DFT results

hexagonal Sn2Ti6As [No. 189] was studied in r2SCAN meta-GGA, where its plasma frequency along the a axis equals 1.4 eV and its plasma frequency ωp along c equals 3.1 eV.

orthorhombic erbium monosilicide (ErSi) [No. 63] was studied in r2SCAN meta-GGA, where its ωp equals 4.0 eV, its root-mean-square Fermi velocity equals 0.54 ×10⁶ m/s, its logarithmic average phonon frequency ω_log equals 19 meV, its root-mean-square phonon energy ħω_2 weighted by electron–phonon coupling equals 25 meV, its λ⟨(ħω)²⟩ equals 170 meV² and its phonon energy at which the cumulative electron-phonon coupling λ(ω) reaches half its total equals 15 meV.

hexagonal Nb3AsTe3 [No. 176] was studied in PBEsol + spin-orbit coupling, where its ωp equals 1.7 eV, its root-mean-square Fermi velocity equals 0.29 ×10⁶ m/s, its spin-summed density of states at the Fermi energy equals 0.30 per eV per atom, its dimensionless electron–phonon coupling (EPC) strength λ equals 0.22, its λtr equals 0.23 and its median phonon energy weighted by α_tr²F(ω)/ω equals 16 meV.

hexagonal CuPt2Mg3La3 [No. 189] was studied in PBEsol + spin-orbit coupling, where its plasma frequency along the a axis equals 2.5 eV and its plasma frequency ωp along c equals 3.9 eV.

trigonal TaTiN [No. 156] was studied in r2SCAN meta-GGA, where its ωp equals 3.4 eV, its root-mean-square Fermi velocity equals 0.47 ×10⁶ m/s, its logarithmic average phonon frequency ω_log equals 26 meV, its root-mean-square phonon energy ħω_2 weighted by electron–phonon coupling equals 38 meV, its λ⟨(ħω)²⟩ equals 320 meV² and its phonon energy at which the cumulative electron-phonon coupling λ(ω) reaches half its total equals 24 meV.

Sc4Bi3Te [Cmmm] was studied in r2SCAN meta-GGA, where its ωp equals 3.2 eV, its root-mean-square Fermi velocity equals 0.57 ×10⁶ m/s, its logarithmic average phonon frequency ω_log equals 16 meV, its root-mean-square phonon energy ħω_2 weighted by electron–phonon coupling equals 19 meV, its λ⟨(ħω)²⟩ equals 66 meV² and its phonon energy at which the cumulative electron-phonon coupling λ(ω) reaches half its total equals 20 meV.

Within PBEsol + spin-orbit coupling, La3Ta2N6 [I4/mmm] is found to have a plasma frequency along the a axis of 3.3 eV and a plasma frequency ωp along c of 0.53 eV.

orthorhombic Al5Ru6Nb [No. 71] was studied in r2SCAN meta-GGA, where its plasma frequency along the a axis equals 4.6 eV, its plasma energy ħω_p in the b direction equals 4.4 eV and its plasma frequency ωp along c equals 3.5 eV.

Within r2SCAN meta-GGA, tetragonal NiZrP2 [No. 129] is found to have a plasma frequency along the a axis of 4.5 eV and a plasma frequency ωp along c of 2.2 eV.

tetragonal yttrium platinum borocarbide (YPt2B2C) [No. 139] was studied in r2SCAN meta-GGA, where its ωp equals 5.3 eV, its root-mean-square Fermi velocity equals 0.59 ×10⁶ m/s, its spin-summed density of states at the Fermi energy equals 0.39 per eV per atom, its dimensionless electron–phonon coupling (EPC) strength λ equals 1.29, its λtr equals 1.31 and its median phonon energy weighted by α_tr²F(ω)/ω equals 13 meV.

Within PBEsol + spin-orbit coupling, trigonal Zn2Rh3Hf [No. 164] is found to have a plasma frequency along the a axis of 4.1 eV and a plasma frequency ωp along c of 3.4 eV.

hexagonal GaZnCu6 [No. 187] was studied in r2SCAN meta-GGA, where its ωp equals 7.8 eV, its root-mean-square Fermi velocity equals 1.01 ×10⁶ m/s, its logarithmic average phonon frequency ω_log equals 16 meV, its root-mean-square phonon energy ħω_2 weighted by electron–phonon coupling equals 18 meV, its λ⟨(ħω)²⟩ equals 78 meV² and its phonon energy at which the cumulative electron-phonon coupling λ(ω) reaches half its total equals 16 meV.

Within PBEsol + spin-orbit coupling, Hf3N [P6322] is found to have an ωp of 2.1 eV, a root-mean-square Fermi velocity of 0.31 ×10⁶ m/s, a logarithmic average phonon frequency ω_log of 15 meV, a root-mean-square phonon energy ħω_2 weighted by electron–phonon coupling of 25 meV, a λ⟨(ħω)²⟩ of 120 meV² and a phonon energy at which the cumulative electron-phonon coupling λ(ω) reaches half its total of 15 meV.

Within r2SCAN meta-GGA, hexagonal AlPdEr is found to have a plasma frequency along the a axis of 3.8 eV and a plasma frequency ωp along c of 5.7 eV.

tetragonal Co2CaAs2 [No. 139] was studied in DFT (PBEsol), where its plasma frequency of the majority-spin carriers equals 3.1 eV, its majority-spin density of states at the Fermi level equals 0.33 per eV per atom, its majority-spin electron–phonon coupling constant λ equals 0.42, its transport EPC parameter in the majority spin channel equals 0.45, its Drude plasma energy ħω_p in the minority-spin channel equals 2.5 eV and its minority-spin DOS at EF equals 0.21 per eV per atom.

Within r2SCAN meta-GGA, SrCo2Al9 [P6/mmm] is found to have an ωp of 3.3 eV, a root-mean-square Fermi velocity of 0.75 ×10⁶ m/s, a logarithmic average phonon frequency ω_log of 23 meV, a root-mean-square phonon energy ħω_2 weighted by electron–phonon coupling of 29 meV, a λ⟨(ħω)²⟩ of 110 meV² and a phonon energy at which the cumulative electron-phonon coupling λ(ω) reaches half its total of 29 meV.

Within r2SCAN meta-GGA, tetragonal Ga2Ta3 [No. 127] is found to have a plasma frequency along the a axis of 3.2 eV and a plasma frequency ωp along c of 5.0 eV.

trigonal dihafnium sulfide (Hf2S) [No. 164] was studied in r2SCAN meta-GGA, where its ωp equals 3.5 eV, its root-mean-square Fermi velocity equals 0.62 ×10⁶ m/s, its spin-summed density of states at the Fermi energy equals 0.23 per eV per atom, its dimensionless electron–phonon coupling (EPC) strength λ equals 0.21, its λtr equals 0.24 and its median phonon energy weighted by α_tr²F(ω)/ω equals 15 meV.

γ′-tetracobalt nitride was studied in DFT (PBEsol), where its plasma frequency of the majority-spin carriers equals 2.8 eV, its majority-spin density of states at the Fermi level equals 0.13 per eV per atom, its majority-spin electron–phonon coupling constant λ equals 0.59, its transport EPC parameter in the majority spin channel equals 0.55, its Drude plasma energy ħω_p in the minority-spin channel equals 3.2 eV and its minority-spin DOS at EF equals 1.47 per eV per atom.

orthorhombic tungsten digermanide (WGe2) [No. 62] was studied in PBEsol + spin-orbit coupling, where its plasma frequency along the a axis equals 1.3 eV, its plasma energy ħω_p in the b direction equals 1.8 eV and its plasma frequency ωp along c equals 1.5 eV.

DyCuPb [P63mc] was studied in r2SCAN meta-GGA, where its ωp equals 2.0 eV, its root-mean-square Fermi velocity equals 0.54 ×10⁶ m/s, its spin-summed density of states at the Fermi energy equals 0.12 per eV per atom, its dimensionless electron–phonon coupling (EPC) strength λ equals 0.08, its λtr equals 0.09 and its median phonon energy weighted by α_tr²F(ω)/ω equals 12 meV.

Within PBEsol + spin-orbit coupling, hexagonal hafnium (Hf) [No. 194] is found to have an ωp of 4.4 eV, a root-mean-square Fermi velocity of 0.37 ×10⁶ m/s, a logarithmic average phonon frequency ω_log of 9.8 meV, a root-mean-square phonon energy ħω_2 weighted by electron–phonon coupling of 11 meV, a λ⟨(ħω)²⟩ of 110 meV² and a phonon energy at which the cumulative electron-phonon coupling λ(ω) reaches half its total of 11 meV.

tetragonal PdMgLaGe2 [No. 119] was studied in r2SCAN meta-GGA, where its plasma frequency along the a axis equals 4.1 eV and its plasma frequency ωp along c equals 3.5 eV.

CaBe2Ge2-type Ir2LaSi2 was studied in PBEsol + spin-orbit coupling, where its ωp equals 3.7 eV, its root-mean-square Fermi velocity equals 0.43 ×10⁶ m/s, its spin-summed density of states at the Fermi energy equals 0.48 per eV per atom, its dimensionless electron–phonon coupling (EPC) strength λ equals 0.50, its λtr equals 0.51 and its median phonon energy weighted by α_tr²F(ω)/ω equals 13 meV.

Within r2SCAN meta-GGA, tetragonal Ni4La2GeP3 [No. 115] is found to have an ωp of 3.7 eV, a root-mean-square Fermi velocity of 0.39 ×10⁶ m/s, a spin-summed density of states at the Fermi energy of 0.55 per eV per atom, a dimensionless electron–phonon coupling (EPC) strength λ of 0.61, a λtr of 0.69 and a median phonon energy weighted by α_tr²F(ω)/ω of 12 meV.

TiGa2 [I41/amd] was studied in r2SCAN meta-GGA, where its ωp equals 3.5 eV, its root-mean-square Fermi velocity equals 0.49 ×10⁶ m/s, its logarithmic average phonon frequency ω_log equals 21 meV, its root-mean-square phonon energy ħω_2 weighted by electron–phonon coupling equals 24 meV, its λ⟨(ħω)²⟩ equals 130 meV² and its phonon energy at which the cumulative electron-phonon coupling λ(ω) reaches half its total equals 21 meV.

MnCo4Ga3 [Pmmm] was studied in DFT (PBEsol), where its plasma frequency of the majority-spin carriers equals 2.5 eV, its majority-spin density of states at the Fermi level equals 0.33 per eV per atom, its majority-spin electron–phonon coupling constant λ equals 0.23, its transport EPC parameter in the majority spin channel equals 0.23, its Drude plasma energy ħω_p in the minority-spin channel equals 1.6 eV and its minority-spin DOS at EF equals 0.15 per eV per atom.

CaCu4In [F-43m] was studied in r2SCAN meta-GGA, where its ωp equals 5.1 eV, its root-mean-square Fermi velocity equals 0.57 ×10⁶ m/s, its logarithmic average phonon frequency ω_log equals 14 meV, its root-mean-square phonon energy ħω_2 weighted by electron–phonon coupling equals 17 meV, its λ⟨(ħω)²⟩ equals 100 meV² and its phonon energy at which the cumulative electron-phonon coupling λ(ω) reaches half its total equals 14 meV.

MnIr3 [Pm-3m] was studied in DFT (PBEsol), where its spin-resolved plasma frequency ωp (each spin) equals 4.2 eV, its Fermi-level DOS for each spin direction equals 0.47 per eV per atom, its electron–phonon coupling constant λ for each spin channel equals 0.60 and its transport EPC parameter in each spin channel equals 0.59.

Within r2SCAN meta-GGA, rhombohedral GaCu2Ba [No. 166] is found to have an ωp of 5.2 eV, a root-mean-square Fermi velocity of 0.73 ×10⁶ m/s, a spin-summed density of states at the Fermi energy of 0.44 per eV per atom, a dimensionless electron–phonon coupling (EPC) strength λ of 0.53, a λtr of 0.53 and a median phonon energy weighted by α_tr²F(ω)/ω of 7.9 meV.

Within r2SCAN meta-GGA, FeB-type CuLa is found to have a plasma frequency along the a axis of 2.9 eV, a plasma energy ħω_p in the b direction of 2.0 eV and a plasma frequency ωp along c of 2.4 eV.

rhombohedral Zn17Y2 [No. 166] was studied in r2SCAN meta-GGA, where its ωp equals 4.5 eV, its root-mean-square Fermi velocity equals 0.76 ×10⁶ m/s, its spin-summed density of states at the Fermi energy equals 0.20 per eV per atom, its dimensionless electron–phonon coupling (EPC) strength λ equals 0.29, its λtr equals 0.29 and its median phonon energy weighted by α_tr²F(ω)/ω equals 14 meV.